First-principles data

Q: What does r²SCAN on HSE06 geometries give for substitutional Ga in diamond (carbon) (charge 0, spin 1/2, about C3v symmetry, nucleus: C with 4 C at 1.52 to 1.55 Å, 5.29 Å from the atom with the most spin, mean of 3 alike)?
A: The spin density integrated over the atom's Voronoi cell is 0.008 electrons.

Q: What does PBEsol ΔSCF on r²SCAN+rVV10 geometries give for an N atom (bonded to 2 C and Ta, and to Si of the surface) of intact adsorbed Ta(NMe2)5 on bare CoSi2(111), ending in a Si-Co-Si trilayer (coverage 0.91 per nm²) (remark: not checked against measurements; at best metastable, as a reacted form is lower)?
A: The core-level N 1s binding-energy shift (relative to N bonded to 2 C and Ta in gaseous Ta(NMe2)5, a mean over 5 such atoms, after adding the adsorbate-free surface's work function) is 1.26 eV.

Task: estimate the r²SCAN + transition-state theory with a kT/h prefactor result for a Ge dangling bond backed by two O and one Ge near the GeO2/Ge(001) interface (model 2) (1.1 Å into the amorphous GeO2 from interface 1, total charge 0, reaction: Ge• + NH3 → Ge-NH2 + H) (remark: one path at one site in one model; the bonds that change differ from those named; the released atom ends up bonded, not free; a carrier stays in the bands, so the reacting atoms have another charge; not checked against measurements).
Answer: log10 kf (kf in s⁻¹, ZPE-corrected) at 125 °C -4.3, log10 kf (kf in s⁻¹, ZPE-corrected) at 400 °C 3.0, decadic logarithm of the ZPVE-corrected rate constant of the reverse reaction in s⁻¹ at 125 °C 1.2 and decadic logarithm of the ZPVE-corrected rate constant of the reverse reaction in s⁻¹ at 400 °C 6.2

Q: What does r²SCAN+rVV10 give for an α-In2Se3-type monolayer of AlInTe3 (Te-Al-Te-In-Te from the bottom) (the polar form is the one with its fourfold metal below, uniform polarization reversal at fixed lattice) (remark: not checked against measurements)?
A: The barrier for switching out of the polar form is 165.98 meV per 5-atom cell and the back-switching barrier from the reversed form is 95.02 meV per 5-atom cell.

Q: What does HSE give for a Sn–vacancy defect pair (Sn_Ga–Vac_In) in monoclinic indium gallium zinc oxide (InGaZnO4) (P2/m) (with an ordered cation distribution, In sublattice site surrounded by 6 O at 2.19 Å on average, net spin moment 1 μB when the charge is -1 and 0 μB when it is -2) (remark: the same atoms are lower as another defect; from an extrapolated curve; such barriers missed their lab check, and real ones can be far lower)?
A: The Eb (Marcus), electron capture, q = -1 is 0.10 eV, the classical barrier to hole trapping by the defect in charge state -2, from configuration-coordinate curves is 0.01 eV and the hole capture barrier from Marcus theory (initial charge state -2) is 0.00 eV.

Task: estimate the DD-PBE0 on HSE06 geometries result for N on O's site next to Y on Ti's site in anatase TiO2 (I41/amd) (charge -1, spin 1/2, about C2v symmetry, nucleus: O with 2 Ti at 1.85 to 1.93 Å and 1 Y at 2.14 Å, 2.73 Å from the atom with the most spin, mean of 2 alike) (remark: this charge is never the stable one).
Answer: isotropic part of the ¹⁷O hyperfine tensor -0.29 MHz, axial component of the ¹⁷O hyperfine tensor, (A∥ − A_iso)/2 0.64 MHz, nuclear quadrupole coupling constant of ¹⁷O -0.59 MHz and spin density integrated over the atom's Voronoi cell 0.004 electrons

Q: What does CCSD(T)//ωB97X-D3(BJ) give for the gas-phase dissociative electron attachment e⁻ + PhNMe2 → Ph + NMe2⁻ (parent molecule: N,N-dimethylaniline) (remark: not checked against measurements)?
A: The minimum energy thermochemically required for the reaction at 0 K is 3.50 eV.

Task: estimate the ωB97M-V/SMD//B3LYP-D4 with no outer waters result for the [Y(C6H5O2)(H2O)6]²⁺ complex in water (dodecahedral, singlet, ligand bound by 1 phenolic O and 1 phenolic OH, protonated at coordinated phenolic O; ligand, in any protonation state: catecholate).
Answer: Wiberg bond order from Y to the ligand's phenolic O 0.54, Wiberg bond order from Y to the ligand's phenolic OH 0.27, lowest Y–OH2 Wiberg bond index 0.29 and Y–H₂O Wiberg bond order (highest value) 0.31

Q: What does r²SCAN + Landauer transport give for Mg at the [1-10]-tilt Σ3 (111) symmetric grain boundary in bcc W (replacing W, 1.44 solute atoms per nm²) (remark: this method missed its lab check on pure metals' clean boundaries; may not be converged)?
A: The excess specific resistance relative to the clean boundary is -0.050 fΩ m², the area-normalized resistance is 1.42 fΩ m², the average reflection probability R is 54.6 % and the ballistic Landauer conductance per unit area is 0.3836 ×10¹⁵ S/m².

Task: estimate the B3LYP-D4/C-PCM with 12 explicit outer waters result for [Pd(CH2N5)(CH3N5)(OH)(H2O)] in aqueous solution (square planar, singlet, ligand bound by 2 ring N, protonated at ring N; ligand, in any protonation state: 5-aminotetrazolate).
Answer: avg. d(Pd–N_ring) 2.034 angstrom, ⟨r(Pd–OOH)⟩ 1.996 angstrom, mean Pd–O(water) bond distance 2.088 angstrom, number of hydrogen bonds donated to outer-sphere water molecules 4 and number of hydrogen bonds accepted from outer-sphere water molecules 4

Q: What does PBEsol on r²SCAN geometries give for vacancy-mediated Cr diffusion in hexagonal AlTi2C (P63/mmc) (substituting for Al, as a complex with a vacant Al site) (remark: not checked against measurements)?
A: The binding energy of the solute–vacancy pair (positive values mean binding) is 0.07 eV.

Task: estimate the PBE0-D3(BJ)//ωB97X-D3(BJ) result for the gas-phase protolysis WCl4I + HI → WCl3I2 + HCl (remark: the same calculation in ωB97M-V missed its lab check on transition metals' reaction enthalpies; strong spin-orbit coupling is left out).
Answer: ΔH_rxn at 298 K -1.3 kJ mol⁻¹